Calculated properties

compound; space group; theory; volume per atom [Å³ per atom]
Cs2KInCl4; P2/m; PET-OMAD-S (machine-learned potential); 35
Cu1 Pt1 Ti1; P6_3/mmc; r²SCAN; 15